Compound; Symmetry; Method; Formation energy [eV per atom]
Ba2ScTaO6; P4/mmm; LDA; -3.70
CdSnSi2O7; C2; revPBE; -1.91